[PET-MAD, quasi-harmonic to first order (on a structure that the potential relaxed and DFT didn't)] LaIrP (I41md): mean linear thermal expansivity at room temperature calculated with a machine-learned force field (MLFF) = 10.2 ppm/K, linear thermal expansivity α averaged over 300–1000 K with a machine-learned force field = 10.6 ppm/K, MLIP-predicted mode-averaged Gruneisen parameter at room temperature = 1.97, axial thermal expansivity along a at room temperature using a machine-learned force field = 9.2 ppm/K, b-axis CTE at room temperature (ML potential) = 9.2 ppm/K, axial thermal expansivity (1/c)(dc/dT) at room temperature from an ML potential = 12.2 ppm/K
[PBEsol with the coupling to phonons] LaAlBr (P-3m1): Sommerfeld coefficient = 4.21 mJ/(mol K²)
[r2SCAN] Ba3Sc2O5Cl2 (I4/mmm), temperature: 300: highest principal lattice thermal conductivity (LTC) at room temperature from an r2SCAN phonon BTE calculation = 5.21 W m⁻¹ K⁻¹, average lattice thermal conductivity κL at room temperature without isotope scattering (Boltzmann transport equation, r2SCAN) = 3.91 W m⁻¹ K⁻¹, r2SCAN BTE 4ph share of heat-carrying phonon scattering at room temperature = 10 %, phonon mean free path at 50% cumulative lattice thermal conductivity at room temperature (BTE, r2SCAN) = 21.5 nm
[r2SCAN, of the electrons alone, at long wavelengths] NaCaTi2VSiO10 (C2): refractive index n = 2.087, refractive index anisotropy (Δn) = 0.209
[DD-r2SCANH with spin-orbit coupling] Sr4H4I3Br (P4mm): difference between the lowest direct and fundamental band gaps (E_dir − Eg) in DD-r2SCANH = 0.05 eV
[r2SCAN] KFeZnAs2 (I-4m2): net magnetic moment μ = 0.00 μB per atom
[r2SCAN] Sb2SeCl (R-3m), temperature: 300, doping: 20: transport effective mass of electrons for n = 10²⁰ cm⁻³ at room temperature = 0.29 m_0, complexity factor (n-type, 10²⁰ carriers/cm³, 300 K) = 1.9, hole m*_cond at p = 10²⁰ cm⁻³ and 300 K = 0.58 m_0, complexity factor (p-type, 10²⁰ carriers/cm³, 300 K) = 1.0, dual-sign Seebeck coefficient at room temperature = -22 uV/K
[r2SCAN] α-TmAlB4: formation energy per atom = -0.57 eV per atom
[r2SCAN] Cs2PbGeCl6 (Pc): density = 3.75 g/cm³, energy relative to competing phases = 23 meV per atom, cohesive energy (E_coh) = 3.22 eV per atom
[r2SCAN] ScZrP2 (R-3m): r2SCAN resistivity of a square wire of width 8 nm at room temperature = 36.0 micro-ohm cm
[r2SCAN] TlScS2 (P63/mmc): electronic part of the relative permittivity at the r²SCAN level = 8.03
[r2SCAN] CsGaO2 (I-42d): atomic volume = 17.8 A^3/atom
[r2SCAN] LiLa2N6 (C2/m): density = 4.41 g/cm³, cohesive energy (E_coh) = 4.96 eV per atom, DOS at EF = 0.53 per eV per atom
[r2SCAN] PbFeO3 (I4mm): atomic volume = 12.1 A^3/atom
[rev-vdW-DF2] Th2RuI2 (P-3m1): density = 8.27 g/cm³, energy relative to competing phases = -86 meV per atom, DOS at EF = 0.20 per eV per atom
[PBEsol] LiMgIn2 (F-43m): atomic volume = 21.9 A^3/atom
[r2SCAN] Li2RhSi (F-43m): atomic volume = 12.2 A^3/atom
[r2SCAN+rVV10] Ca5P8 (C2/m): lowest zone-center optical phonon frequency = 96 1/cm, frequency of the highest optical mode at the Γ point (LO–TO splitting included) = 499 1/cm
[a learned potential, Reuss's bound at 300 K, on a structure that the potential relaxed and DFT didn't] BaPd4Sb12 (Im-3): MLIP-predicted bulk modulus (Reuss average) at room temperature = 78.3 GPa
[r2SCAN+rVV10] RbTlBaCr2O8 (R3m): net magnetic moment μ = 0.00 μB per atom
[linear response in PBEsol] BaPd2P4 (I4/mmm): EPC constant λ = 0.35
[r2SCAN+rVV10] Li7NBr4 (Immm): formation energy per atom = -1.30 eV per atom
[r2SCAN+rVV10] AlTaO4 (C2/m) (remark: without LO-TO splitting): highest optical phonon frequency at Γ = 959 1/cm
[HSE06] InAlSiS4 (I222): computed direct band gap = 3.29 eV
[r2SCAN+rVV10] Li3AlICl5 (R3): computed direct band gap = 4.89 eV
[r2SCAN+rVV10] Ca3SnSe4 (P4/mmm) (remark: without LO-TO splitting): highest optical phonon frequency at Γ = 206 1/cm
[r2SCAN+rVV10] LiYSe2 (P3m1): atomic volume = 24.9 A^3/atom
[r2SCAN] YIr3GaSi (Imma): net magnetic moment μ = 0.00 μB per atom
[PBEsol] LaBi3O4S2 (Amm2): net magnetic moment μ = 0.00 μB per atom
[HSE06] ZnCrF8 (R-3): computed direct band gap = 1.47 eV
[r2SCAN+rVV10] Li2AcGa (Fm-3m): density = 5.81 g/cm³, cohesive energy (E_coh) = 2.75 eV per atom, DOS at EF = 0.211 per eV per atom
[Boltzmann equation in PET-MAD, on a structure that the potential relaxed and DFT didn't] Hg2Pt3O8 (R-3m), temperature: 300: directionally averaged lattice contribution to the thermal conductivity at room temperature (MLFF + BTE) = 8.71 W m⁻¹ K⁻¹, κL along the highest-κL direction (BTE, MLIP, 300 K) = 10.88 W m⁻¹ K⁻¹, min. principal κL (300 K, BTE, MLIP) = 4.36 W m⁻¹ K⁻¹, κL anisotropy (max/min) at room temperature from the phonon BTE with an ML potential = 2.49, mean phonon thermal conductivity κph at room temperature for isotopically pure material (Boltzmann transport, machine-learned force field) = 8.77 W m⁻¹ K⁻¹, phonon ⟨Γ/ω⟩ at room temperature (MLIP, BTE) = 0.9 %